First-principles data

When W4Mo3 (space group C2/m) (+1.5% uniaxial strain along [001]) is calculated with DFT (PBE), the DOS within ~0.2 eV of E$_{F}$ is 0.530 states/eV per atom.
When Zr$_{2}$HfN$_{3}$ (space group #71) (on the lattice of Zr2TiN3) is calculated with DFT (PBEsol), the DOS within ~0.2 eV of E$_{F}$ is 0.296 states/eV per atom.
When MnFe$_{3}$ (space group #187) is calculated with DFT (PBEsol), the DOS within ~0.2 eV of E$_{F}$ is 1.209 states/eV per atom and the Fermi velocity averaged over the Fermi surface is 3.189 10⁵ m/s.
When PdCoSe$_{2}$ (space group #166) (+2.4% biaxial strain in the (0001) plane) is calculated with DFT (PBEsol), the DOS within ~0.2 eV of E$_{F}$ is 0.950 states/eV per atom, the Fermi velocity averaged over the Fermi surface is 2.350 10⁵ m/s, the energy difference ΔE with respect to the unstrained lattice is 6.650 meV/atom and the average in-plane stress (σ$_{xx}$ + σ$_{yy}$)/2 (tensile > 0) is 2.473 GPa.
When NiAgIn$_{3}$ (space group #156) (+1% biaxial strain in the (10-10) plane) is calculated with LAK, the DOS within ~0.2 eV of E$_{F}$ is 0.249 states/eV per atom.
When PtNi$_{5}$Al$_{2}$ (space group #166) (at 6 GPa) is calculated with WC, the DOS within ~0.2 eV of E$_{F}$ is 0.749 states/eV per atom.
When cubic LaTiO$_{3}$ (space group #221) (on the lattice of InTiO3) is calculated with DFT (r2SCAN), the DOS within ~0.2 eV of E$_{F}$ is 0.386 states/eV per atom.
When a sheet of SnTeSe (on the lattice of WTeSe) is calculated with DFT (PBE), the DOS within ~0.2 eV of E$_{F}$ is 0.257 states/eV per atom.
When NbMoO5 (space group Amm2) is calculated with DFT (PBEsol), the DOS within ~0.2 eV of E$_{F}$ is 0.289 states/eV per atom, the spin polarization near E$_{F}$ is 14.54 % and the largest local spin magnetic moment μ$_{spin}$ is 0.458 Bohr magnetons.
When a sheet of TaMoSeTe3 is calculated with DFT (r2SCAN), the DOS within ~0.2 eV of E$_{F}$ is 0.627 states/eV per atom.
We ran LAK on Ti2CO (space group R-3m) (-1% biaxial strain in the (11-20) plane) and found that its DOS within ~0.2 eV of E$_{F}$ is 0.385 states/eV per atom.
We ran DFT (PBE) on Ta$_{2}$Zr$_{2}$CN$_{3}$ (space group #123) (at 8 GPa) and found that its DOS within ~0.2 eV of E$_{F}$ is 0.353 states/eV per atom.
When SnGe$_{2}$Si$_{5}$ (space group #156) (at 4 GPa) is calculated with GFN1-xTB (tight binding), the DOS within ~0.2 eV of E$_{F}$ is 0.120 states/eV per atom.
When TaVN2 (space group Imm2) (-1.5% uniaxial strain along [010]) is calculated with DFT (PBE) (remark: doubtful), the DOS within ~0.2 eV of E$_{F}$ is 0.103 states/eV per atom.
When TaAs (space group #216) is calculated with DFT (PBEsol), the DOS within ~0.2 eV of E$_{F}$ is 1.125 states/eV per atom, the Fermi velocity averaged over the Fermi surface is 2.904 10⁵ m/s and the relative total energy (I41md phase taken as zero) is 1183 meV/atom.
When FeCoPtNi (space group #47) is calculated with DFT (PBEsol), the DOS within ~0.2 eV of E$_{F}$ is 0.716 states/eV per atom, the spin polarization near E$_{F}$ is -41.06 % and the largest local spin magnetic moment μ$_{spin}$ is 2.844 Bohr magnetons.
When Ca$_{3}$In$_{2}$ (space group #127) is calculated with DFT (PBE) (remark: doubtful), the DOS within ~0.2 eV of E$_{F}$ is 0.694 states/eV per atom.
When CsCl-type SiRu (space group Pm-3m) is calculated with DFT-LDA (remark: doubtful), the DOS within ~0.2 eV of E$_{F}$ is 0.116 states/eV per atom.
When Y3ScCu4 (space group Im-3m) (-0.5% biaxial strain in the (111) plane) is calculated with DFT (r2SCAN), the DOS within ~0.2 eV of E$_{F}$ is 0.593 states/eV per atom, the energy difference ΔE with respect to the unstrained lattice is 0.438 meV/atom and the average in-plane stress (σ$_{xx}$ + σ$_{yy}$)/2 (tensile > 0) is -0.714 GPa.
We ran DFT (PBEsol) on Si (space group #221) and found that its DOS within ~0.2 eV of E$_{F}$ is 0.423 states/eV per atom and its Fermi velocity averaged over the Fermi surface is 13.20 10⁵ m/s.
We ran DFT (PBE) on RuFe (space group #221) and found that its DOS within ~0.2 eV of E$_{F}$ is 1.423 states/eV per atom, its Fermi velocity averaged over the Fermi surface is 3.600 10⁵ m/s, its spin polarization near E$_{F}$ is -11.17 %, its largest local spin magnetic moment μ$_{spin}$ is 2.492 Bohr magnetons and its relative total energy (Cmmm phase taken as zero) is -80.45 meV/atom.
We ran DFT (PBE) on Ti$_{3}$Co$_{3}$Ge$_{2}$Si (space group #174) (+1.5% shear strain between [11-20] and [1-100]) and found that its DOS within ~0.2 eV of E$_{F}$ is 0.766 states/eV per atom.
When BN (space group P-6m2) (started as WC type) is calculated with rev-vdW-DF2, the DOS within ~0.2 eV of E$_{F}$ is 0.219 states/eV per atom, the Fermi velocity averaged over the Fermi surface is 8.609 10⁵ m/s and the relative total energy (P$\bar{6}$m2 phase taken as zero) is 2536 meV/atom.
We ran r2SCAN+rVV10 on HgSn$_{2}$ZnO$_{4}$ (space group #99) and found that its DOS within ~0.2 eV of E$_{F}$ is 0.054 states/eV per atom.